Boltzmann equation in the hybrid HSE06 predicts that SrYScTe4 (P2/m) has a share of the lattice thermal conductivity that is tunnelling between modes at 300 K by the Boltzmann equation in HSE06 of 4.04 %, a ratio of the best direction's lattice thermal conductivity to the worst's at 300 K by the Boltzmann equation in HSE06 of 1.98, a lattice thermal conductivity in its worst direction at 300 K by the Boltzmann equation in HSE06 of 1.62 W/(m K), a mean width of the phonons, as a share of their frequency, at 300 K by the Boltzmann equation in HSE06 of 1.79 %, a mean lattice thermal conductivity at 300 K by the Boltzmann equation in HSE06 of 2.63 W/(m K) and a mean lattice thermal conductivity in HSE06 at 300 K in grains of 20 nm of 1.36 W/(m K).
Boltzmann equation in the hybrid HSE06 predicts that tetragonal WMo2O6 (P42/mnm, No. 136) has a share of the lattice thermal conductivity that is tunnelling between modes at 300 K by the Boltzmann equation in HSE06 of 7.78 % and a mean width of the phonons, as a share of their frequency, at 300 K by the Boltzmann equation in HSE06 of 2.30 %.
Boltzmann equation in the hybrid HSE06 predicts that triclinic Bi4Ta2O11 (P-1, No. 2) has a share of the lattice thermal conductivity that is tunnelling between modes at 300 K by the Boltzmann equation in HSE06 of 49.52 %, a ratio of the best direction's lattice thermal conductivity to the worst's at 300 K by the Boltzmann equation in HSE06 of 1.60, a lattice thermal conductivity in its worst direction at 300 K by the Boltzmann equation in HSE06 of 1.18 W/(m K), a mean width of the phonons, as a share of their frequency, at 300 K by the Boltzmann equation in HSE06 of 5.69 % and a mean lattice thermal conductivity in HSE06 at 300 K of 1.5 W/(m K).
Boltzmann equation in the hybrid HSE06 gives alpha-gadolinium molybdate a share of the lattice thermal conductivity that is tunnelling between modes at 300 K by the Boltzmann equation in HSE06 of 24.45 % and a mean width of the phonons, as a share of their frequency, at 300 K by the Boltzmann equation in HSE06 of 3.15 %.
Boltzmann equation in the hybrid HSE06 predicts that CuCd2AlSe4 (I-4) has a share of the lattice thermal conductivity that is tunnelling between modes at 300 K by the Boltzmann equation in HSE06 of 2.53 %, a ratio of the best direction's lattice thermal conductivity to the worst's at 300 K by the Boltzmann equation in HSE06 of 1.18, a lattice thermal conductivity in its worst direction at 300 K by the Boltzmann equation in HSE06 of 3.60 W/(m K), a mean width of the phonons, as a share of their frequency, in HSE06 at 300 K of 2.4 % and a mean lattice thermal conductivity at 300 K by the Boltzmann equation in HSE06 of 4.04 W/(m K).
Boltzmann equation in the hybrid HSE06 predicts that rhombohedral Pr3TbO6 (R-3, No. 148) has a share of the lattice thermal conductivity that is tunnelling between modes at 300 K by the Boltzmann equation in HSE06 of 4.97 %, a ratio of the best direction's lattice thermal conductivity to the worst's at 300 K by the Boltzmann equation in HSE06 of 1.11, a lattice thermal conductivity in its worst direction at 300 K by the Boltzmann equation in HSE06 of 8.44 W/(m K), a mean width of the phonons, as a share of their frequency, in HSE06 at 300 K of 1.9 % and a mean lattice thermal conductivity in HSE06 at 300 K of 9.04 W/(m K).
Boltzmann equation in the hybrid HSE06 predicts that Na6MgCl8 Suzuki phase has a share of the lattice thermal conductivity that is tunnelling between modes at 300 K by the Boltzmann equation in HSE06 of 31.31 %, a ratio of the best direction's lattice thermal conductivity to the worst's at 300 K by the Boltzmann equation in HSE06 of 1.00, a lattice thermal conductivity in its worst direction at 300 K by the Boltzmann equation in HSE06 of 1.22 W/(m K), a mean width of the phonons, as a share of their frequency, at 300 K by the Boltzmann equation in HSE06 of 5.69 % and a mean lattice thermal conductivity in HSE06 at 300 K of 1.22 W/(m K).
Boltzmann equation in the hybrid HSE06 gives rhombohedral HgZnSeS (R3m, No. 160) a share of the lattice thermal conductivity that is tunnelling between modes at 300 K by the Boltzmann equation in HSE06 of 2.00 %, a ratio of the best direction's lattice thermal conductivity to the worst's at 300 K by the Boltzmann equation in HSE06 of 1.29, a lattice thermal conductivity in its worst direction at 300 K by the Boltzmann equation in HSE06 of 2.95 W/(m K), a mean width of the phonons, as a share of their frequency, at 300 K by the Boltzmann equation in HSE06 of 3.30 % and a mean lattice thermal conductivity in HSE06 at 300 K of 3.5 W/(m K).
Boltzmann equation in the hybrid HSE06 predicts that beta-Al2TiO5 (Cmcm) has a share of the lattice thermal conductivity that is tunnelling between modes at 300 K by the Boltzmann equation in HSE06 of 7.72 %, a lattice thermal conductivity in its worst direction at 300 K by the Boltzmann equation in HSE06 of 10.35 W/(m K), a mean width of the phonons, as a share of their frequency, in HSE06 at 300 K of 2.8 % and a mean lattice thermal conductivity in HSE06 at 300 K of 11.43 W/(m K). As measured, it has a thermal conductivity of 2 W/(m K) (orthorhombic, ceramic, 293 K).
Boltzmann equation in the hybrid HSE06 predicts that trigonal BiGaTeO6 (P312, No. 149) has a share of the lattice thermal conductivity that is tunnelling between modes at 300 K by the Boltzmann equation in HSE06 of 5.80 %, a ratio of the best direction's lattice thermal conductivity to the worst's at 300 K by the Boltzmann equation in HSE06 of 1.24, a lattice thermal conductivity in its worst direction at 300 K by the Boltzmann equation in HSE06 of 4.02 W/(m K), a mean width of the phonons, as a share of their frequency, in HSE06 at 300 K of 1.8 % and a mean lattice thermal conductivity in HSE06 at 300 K of 4.68 W/(m K).
Boltzmann equation in the hybrid HSE06 gives ilmenite-type magnesium metagermanate (R-3, No. 148) a share of the lattice thermal conductivity that is tunnelling between modes at 300 K by the Boltzmann equation in HSE06 of 2.34 %, a ratio of the best direction's lattice thermal conductivity to the worst's at 300 K by the Boltzmann equation in HSE06 of 1.29, a lattice thermal conductivity in its worst direction at 300 K by the Boltzmann equation in HSE06 of 13.70 W/(m K), a mean width of the phonons, as a share of their frequency, in HSE06 at 300 K of 1.2 % and a mean lattice thermal conductivity in HSE06 at 300 K of 16.31 W/(m K).
Boltzmann equation in the hybrid HSE06 predicts that GdAlO3 perovskite (Pnma) has a share of the lattice thermal conductivity that is tunnelling between modes at 300 K by the Boltzmann equation in HSE06 of 6.58 % and a mean width of the phonons, as a share of their frequency, at 300 K by the Boltzmann equation in HSE06 of 1.78 %.
Boltzmann equation in the hybrid HSE06 predicts that monoclinic InGa2AlO6 (C2/c, No. 15) has a share of the lattice thermal conductivity that is tunnelling between modes at 300 K by the Boltzmann equation in HSE06 of 3.00 %, a ratio of the best direction's lattice thermal conductivity to the worst's at 300 K by the Boltzmann equation in HSE06 of 1.61, a lattice thermal conductivity in its worst direction at 300 K by the Boltzmann equation in HSE06 of 9.82 W/(m K), a mean width of the phonons, as a share of their frequency, in HSE06 at 300 K of 1.2 % and a mean lattice thermal conductivity in HSE06 at 300 K of 12.35 W/(m K).
Boltzmann equation in the hybrid HSE06 gives pyrochlore yttrium digermanate (Fd-3m, No. 227) a share of the lattice thermal conductivity that is tunnelling between modes at 300 K by the Boltzmann equation in HSE06 of 9.66 %, a ratio of the best direction's lattice thermal conductivity to the worst's at 300 K by the Boltzmann equation in HSE06 of 1.00, a lattice thermal conductivity in its worst direction at 300 K by the Boltzmann equation in HSE06 of 6.33 W/(m K), a mean width of the phonons, as a share of their frequency, at 300 K by the Boltzmann equation in HSE06 of 2.48 % and a mean lattice thermal conductivity in HSE06 at 300 K of 6.33 W/(m K).
Boltzmann equation in the hybrid HSE06 predicts that B-type yttrium sesquioxide has a share of the lattice thermal conductivity that is tunnelling between modes at 300 K by the Boltzmann equation in HSE06 of 13.28 %, a ratio of the best direction's lattice thermal conductivity to the worst's at 300 K by the Boltzmann equation in HSE06 of 1.34, a lattice thermal conductivity in its worst direction at 300 K by the Boltzmann equation in HSE06 of 3.93 W/(m K), a mean width of the phonons, as a share of their frequency, in HSE06 at 300 K of 3.7 % and a mean lattice thermal conductivity at 300 K by the Boltzmann equation in HSE06 of 4.52 W/(m K). As measured, Y2O3 (Ia-3) has a thermal conductivity of 14 W/(m K) (293 K).
Boltzmann equation in the hybrid HSE06 predicts that Bi3ScMo2O12 (C2/c) has a share of the lattice thermal conductivity that is tunnelling between modes at 300 K by the Boltzmann equation in HSE06 of 33.61 %, a ratio of the best direction's lattice thermal conductivity to the worst's at 300 K by the Boltzmann equation in HSE06 of 1.97, a lattice thermal conductivity in its worst direction at 300 K by the Boltzmann equation in HSE06 of 0.93 W/(m K), a mean width of the phonons, as a share of their frequency, at 300 K by the Boltzmann equation in HSE06 of 3.47 %, a mean lattice thermal conductivity at 300 K by the Boltzmann equation in HSE06 of 1.33 W/(m K) and a mean lattice thermal conductivity in HSE06 at 300 K in grains of 20 nm of 0.991 W/(m K).
Boltzmann equation in the hybrid HSE06 gives BaBe2Si2O7 (Pmn21) a share of the lattice thermal conductivity that is tunnelling between modes at 300 K by the Boltzmann equation in HSE06 of 7.58 %, a ratio of the best direction's lattice thermal conductivity to the worst's at 300 K by the Boltzmann equation in HSE06 of 1.29, a lattice thermal conductivity in its worst direction at 300 K by the Boltzmann equation in HSE06 of 4.06 W/(m K), a mean width of the phonons, as a share of their frequency, in HSE06 at 300 K of 1.3 % and a mean lattice thermal conductivity at 300 K by the Boltzmann equation in HSE06 of 4.81 W/(m K).
Boltzmann equation in the hybrid HSE06 gives orthorhombic VO (vanadium(II) oxide) (Pmmn, No. 59) a share of the lattice thermal conductivity that is tunnelling between modes at 300 K by the Boltzmann equation in HSE06 of 0.19 % and a mean width of the phonons, as a share of their frequency, at 300 K by the Boltzmann equation in HSE06 of 0.59 %.
Boltzmann equation in the hybrid HSE06 gives Sr2Ru3O8 (C2/m) a share of the lattice thermal conductivity that is tunnelling between modes at 300 K by the Boltzmann equation in HSE06 of 3.44 % and a mean width of the phonons, as a share of their frequency, at 300 K by the Boltzmann equation in HSE06 of 1.50 %.
Boltzmann equation in the hybrid HSE06 gives monoclinic GeAsN3 (P21, No. 4) a share of the lattice thermal conductivity that is tunnelling between modes at 300 K by the Boltzmann equation in HSE06 of 0.22 %, a ratio of the best direction's lattice thermal conductivity to the worst's at 300 K by the Boltzmann equation in HSE06 of 1.21, a lattice thermal conductivity in its worst direction at 300 K by the Boltzmann equation in HSE06 of 41.55 W/(m K), a mean width of the phonons, as a share of their frequency, at 300 K by the Boltzmann equation in HSE06 of 0.52 % and a mean lattice thermal conductivity in HSE06 at 300 K of 46.4 W/(m K).
Boltzmann equation in the hybrid HSE06 gives orthorhombic LiHf2N3 (Cmcm, No. 63) a share of the lattice thermal conductivity that is tunnelling between modes at 300 K by the Boltzmann equation in HSE06 of 1.97 %, a ratio of the best direction's lattice thermal conductivity to the worst's at 300 K by the Boltzmann equation in HSE06 of 2.19, a lattice thermal conductivity in its worst direction at 300 K by the Boltzmann equation in HSE06 of 11.27 W/(m K), a mean width of the phonons, as a share of their frequency, at 300 K by the Boltzmann equation in HSE06 of 1.68 % and a mean lattice thermal conductivity in HSE06 at 300 K of 16.2 W/(m K).
Boltzmann equation in the hybrid HSE06 gives Ti2V4O9 (P-3c1) a share of the lattice thermal conductivity that is tunnelling between modes at 300 K by the Boltzmann equation in HSE06 of 5.20 % and a mean width of the phonons, as a share of their frequency, at 300 K by the Boltzmann equation in HSE06 of 1.20 %.
Boltzmann equation in the hybrid HSE06 predicts that La2MgTiO6 (P21/c) has a share of the lattice thermal conductivity that is tunnelling between modes at 300 K by the Boltzmann equation in HSE06 of 12.45 %, a ratio of the best direction's lattice thermal conductivity to the worst's at 300 K by the Boltzmann equation in HSE06 of 1.26, a lattice thermal conductivity in HSE06 at 300 K in the worst direction of 3.86 W/(m K), a mean width of the phonons, as a share of their frequency, at 300 K by the Boltzmann equation in HSE06 of 3.12 % and a mean lattice thermal conductivity at 300 K by the Boltzmann equation in HSE06 of 4.36 W/(m K).
Boltzmann equation in the hybrid HSE06 gives trigonal LaAgZnAs2 (P3m1, No. 156) a share of the lattice thermal conductivity that is tunnelling between modes at 300 K by the Boltzmann equation in HSE06 of 4.80 %, a ratio of the best direction's lattice thermal conductivity to the worst's at 300 K by the Boltzmann equation in HSE06 of 1.92, a lattice thermal conductivity in its worst direction at 300 K by the Boltzmann equation in HSE06 of 1.18 W/(m K), a mean width of the phonons, as a share of their frequency, at 300 K by the Boltzmann equation in HSE06 of 3.57 % and a mean lattice thermal conductivity in HSE06 at 300 K of 1.9 W/(m K).